DFT results

We ran the Boltzmann equation for a metal (r2SCAN, scaled by Ziman's formula, with PBEsol's spin-orbit correction) on Ca₂ScPt₇As₃ (I4̄m2) and found that its phonon-limited resistivity at 77 K by Ziman's formula in r2SCAN, with any correction for spin-orbit coupling is 11.48 μΩ cm.
When the (100) facet of Rb₂ThMo₃O₁₂ (C2/c) is calculated with r2SCAN, the surface energy is 0.30 J/m2.
When CuTi₄Se₈ (F4̄3m) is calculated with r2SCAN+rVV10 (remark: the magnetic order is undecided), the largest atomic moment is 0.13 μB, the magnetisation is 0.02 T, the size of the spin polarisation at Fermi level is 44 % and the lead of parallel spins over the best other order is 0.0 meV per magnetic atom.
When half-Heusler HfPdSn (F-43m) is calculated with HSE06, the theoretical least direct gap is 1.76 eV.
When the (101̄1) facet of Cs₆HgO₂ (P3̄1m) is calculated with r2SCAN+rVV10, the surface energy is 0.15 J/m2.
When MgFe4 (I4/m) is calculated with r2SCAN, the volume is 13.1 Å³/atom.
We ran r2SCAN on GaS (R3m) and found that its mean electron effective mass is 0.45 m_e.
When ordered Ge₀.₁₂₅Si₀.₈₇₅ (P4̄3m) is calculated with Boltzmann equation in r2SCAN, the share of the lattice thermal conductivity that is tunnelling between modes at 300 K by the Boltzmann equation in r2SCAN is 0.37 %, the ratio of the best direction's lattice thermal conductivity to the worst's at 300 K by the Boltzmann equation in r2SCAN is 1.00, the lattice thermal conductivity in its worst direction at 300 K by the Boltzmann equation in r2SCAN is 68.61 W/(m K), the mean width of the phonons, as a share of their frequency, at 300 K by the Boltzmann equation in r2SCAN is 0.30 % and the mean lattice thermal conductivity at 300 K by the Boltzmann equation in r2SCAN is 68.61 W/(m K).
We ran r2SCAN on La₅Zr₃N₈ (R3̄m) and found that its bulk modulus is 172 GPa.
When the (101) facet of HfZrSb (Pnma) is calculated with r2SCAN, the surface energy is 1.40 J/m2.
We ran r2SCAN+rVV10 on Mg3CdSe4 (P-43m) and found that its density is 3.91 g/cm³, its energy above competing phases is 19 meV/atom and its cohesive energy is 3.47 eV/atom.
When LiMnTiO4 (C2/c) is calculated with r2SCAN+U, the strongest infrared line is 374 cm⁻¹, the strength of the strongest infrared line is 2132 km/mol per formula unit, the strength per volume of all the infrared lines is 99.00 km/mol per Å³, the share of the strongest infrared line in the strength of all is 29 % and the highest vibration at Γ, without the longitudinal shift is 653 cm⁻¹.
We ran PBE0 on BaSrDy4O8 (Pmc21) and found that its static dielectric constant is 19.9.
When VFeAs2 (Pmc21) is calculated with r2SCAN, the bulk modulus is 86 GPa.
We ran r2SCAN on the (311) facet of Ca₆MoO₈ (Fm3̄m) and found that its surface energy is 1.27 J/m2.
When FeB₂ (Pnma) is calculated with r2SCAN, the static dielectric constant is 51.3.
When NiAs-type PtSn (P6₃/mmc) is calculated with Eliashberg theory (on r2SCAN's linear response, with PBEsol's spin-orbit correction), the Sommerfeld coefficient γ in r2SCAN, with any correction for spin-orbit coupling is 2.26 mJ/(mol K²), the superconducting temperature by anisotropic Eliashberg theory in r2SCAN, with any correction for spin-orbit coupling is 0.2 K, the electron-phonon coupling λ is 0.38, the superconducting temperature by isotropic Eliashberg theory is 0.0 K, the product of λ and the phonons' mean square energy in r2SCAN, with any correction for spin-orbit coupling is 57 meV² and the logarithmic mean energy of the phonons that couple in r2SCAN, with any correction for spin-orbit coupling is 10.1 meV. In the lab, it shows a superconducting temperature of 0.37 K (B8_1).
When LiMn3Br8 (R-3m) is calculated with r2SCAN+rVV10, the largest atomic moment is 4.31 μB, the magnetisation is 0.53 T, the size of the spin polarisation at Fermi level is 100 % and the lead of parallel spins over the best other order is 7 meV per magnetic atom.
We ran r2SCAN+rVV10 on HgPb₂Sb₂ (R3̄m) and found that its ratio of the second-greatest to the greatest of the three principal plasma energies is 0.99, its share of sunlight that a flat surface absorbs is 16 %, its transmittance of daylight through a film 10 nm thick is 18 %, its plasmonic quality −ε1/ε2 at 633 nm is 1.22, its reflectance at 633 nm is 80 % and its contrast of the reflectance between polarisations at 633 nm is 8 points.
When Cr₂AlB₂ MAB phase is calculated with r2SCAN, from the optical spectrum, the plasma energy of the free electrons is 2.84 eV.
When the (110) facet of Gd₂Zr₂O₇ pyrochlore is calculated with r2SCAN, the surface energy is 1.35 J/m2.
We ran anisotropic Eliashberg theory in r2SCAN on Pd₂CuSi₄ (R3̄m) and found that its superconducting temperature by anisotropic Eliashberg theory in r2SCAN, with any correction for spin-orbit coupling is 7.2 K.
We ran r2SCAN on CuMgInTe3 (C2221) and found that its bulk modulus is 45 GPa.
We ran HSE06 on SrFeSbO₅ (C2/c) and found that its theoretical band gap is 4.00 eV.